amorphous InGaZnO_x (In/Ga/Zn molar ratio 1/2/1), O atom (bonded to 2 Ga and 1 Zn; 2.96 Å from the defect) at an O vacancy holding two H (charge 0; as two H on metals; the missing O was bonded to 1 Ga and 3 Zn; nearest metals Zn at 1.7 Å, Zn at 1.9 Å, Zn at 1.9 Å, Ga at 2.4 Å and In at 3.5 Å) by r²SCAN (remark: not checked against measurements; a learned potential made the glass; includes a lasting rearrangement of the glass; with the core hole its sign may differ) -> initial-state O 1s core-level shift (CLS) from the mean O binding energy in the defect-free film 0.33 eV, defect-induced initial-state shift in the O 1s binding energy of the same atom -0.03 eV
amorphous In-Ga oxide (In:Ga = 1:1), O atom (bonded to 1 In and 2 Ga; 2.81 Å from the defect) at an O vacancy holding one H (charge -1; as H on metal; the missing O was bonded to 1 In and 2 Ga; nearest metals Ga at 1.9 Å, Ga at 2.1 Å, In at 2.2 Å, In at 3.5 Å and Ga at 3.7 Å) by r²SCAN (remark: not checked against measurements; a learned potential made the glass; metals trap two of the electrons, and in HSE06 such forms are almost never as stable as charge +1; without the cell's charged background, about 0.2 eV higher per unit of positive charge; with the core hole its sign may differ) -> initial-state O 1s core-level shift (CLS) from the mean O binding energy in the defect-free film 0.14 eV, defect-induced initial-state shift in the O 1s binding energy of the same atom -0.31 eV
non-crystalline InGaZnO₄ formed by cooling at 270 kelvin per picosecond, O atom (bonded to 2 In and 2 Zn; 3.94 Å from the defect) at interstitial H (charge +1; as a hydroxyl; nearest metals Zn at 2.3 Å, In at 2.6 Å, Ga at 2.6 Å, Zn at 2.7 Å and In at 3.0 Å) by r²SCAN (remark: not checked against measurements; a learned potential made the glass; without the cell's charged background, about 0.2 eV higher per unit of positive charge; with the core hole its sign may differ) -> initial-state O 1s core-level shift (CLS) from the mean O binding energy in the defect-free film -0.19 eV, defect-induced initial-state shift in the O 1s binding energy of the same atom 0.07 eV
amorphous In-Zn oxide (In:Zn = 1:3), O atom (neighbours Zn at 1.95 Å (which has 4 O), Zn at 2.01 Å (4 O), Zn at 2.01 Å (3 O), In at 2.08 Å (5 O); 2.77 Å from the defect) at an O vacancy (charge 0; the missing O was bonded to 1 In and 3 Zn; nearest metals Zn at 1.6 Å, Zn at 1.8 Å, In at 1.9 Å, Zn at 3.1 Å and Zn at 3.2 Å) by r²SCAN (remark: not checked against measurements; a learned potential made the glass; it may ionize in a larger cell; with the core hole its sign may differ) -> initial-state O 1s core-level shift (CLS) from the mean O binding energy in the defect-free film 0.13 eV, defect-induced initial-state shift in the O 1s binding energy of the same atom 0.27 eV
amorphous InGaZnO_x (In/Ga/Zn molar ratio 1/3/2), O atom (bonded to 1 In and 2 Ga; 3.95 Å from the defect) at an O vacancy holding two H (charge 0; as two H on metals; the missing O was bonded to 2 In and 1 Ga; nearest metals In at 1.8 Å, Ga at 1.8 Å, In at 2.3 Å, Ga at 3.1 Å and Ga at 3.2 Å) by r²SCAN (remark: not checked against measurements; a learned potential made the glass; with the core hole its sign may differ) -> initial-state O 1s core-level shift (CLS) from the mean O binding energy in the defect-free film 0.06 eV, defect-induced initial-state shift in the O 1s binding energy of the same atom 0.04 eV
amorphous InGaZnO_x (In/Ga/Zn molar ratio 1/1/4), O atom (bonded to 1 In and 2 Zn; to 2 In and 2 Zn without the defect; 2.49 Å from the defect) at an O vacancy holding one H (charge -1; as H on metal; the missing O was bonded to 1 Ga and 2 Zn; nearest metals Ga at 1.9 Å, Zn at 2.0 Å, Zn at 2.5 Å, Zn at 3.5 Å and Zn at 3.6 Å) by r²SCAN (remark: not checked against measurements; a learned potential made the glass; metals trap two of the electrons, and in HSE06 such forms are almost never as stable as charge +1; includes a lasting rearrangement of the glass; without the cell's charged background, about 0.2 eV higher per unit of positive charge; with the core hole its sign may differ) -> initial-state O 1s core-level shift (CLS) from the mean O binding energy in the defect-free film 0.12 eV, defect-induced initial-state shift in the O 1s binding energy of the same atom 0.01 eV
amorphous InGaZnO_x (In/Ga/Zn molar ratio 3/1/1), O atom (of a hydroxyl; neighbours Zn at 1.95 Å (which has 4 O), Zn at 2.03 Å (4 O), In at 2.18 Å (5 O); H at 0.969 Å; 0.97 Å from the defect) at interstitial H (charge -1; as a hydroxyl; nearest metals Zn at 2.3 Å, Zn at 2.5 Å, In at 2.5 Å, In at 2.8 Å and Ga at 3.0 Å) by r²SCAN (remark: not checked against measurements; a learned potential made the glass; metals trap two of the electrons, and in HSE06 such forms are almost never as stable as charge +1; includes a lasting rearrangement of the glass; without the cell's charged background, about 0.2 eV higher per unit of positive charge; with the core hole its sign may differ) -> initial-state O 1s core-level shift (CLS) from the mean O binding energy in the defect-free film 1.06 eV, defect-induced initial-state shift in the O 1s binding energy of the same atom 0.52 eV
amorphous In-Zn mixed oxide with a molar In-to-Zn ratio of 1:1, O atom (bonded to 3 In and 1 Zn; 2.77 Å from the defect) at interstitial H (charge -1; as H on metal; nearest metals In at 1.8 Å, Zn at 2.3 Å, Zn at 2.7 Å, Zn at 2.9 Å and Zn at 3.0 Å) by r²SCAN (remark: not checked against measurements; a learned potential made the glass; usually not the lowest form at this charge; includes a lasting rearrangement of the glass; without the cell's charged background, about 0.2 eV higher per unit of positive charge; with the core hole its sign may differ) -> initial-state O 1s core-level shift (CLS) from the mean O binding energy in the defect-free film 0.16 eV, defect-induced initial-state shift in the O 1s binding energy of the same atom 0.01 eV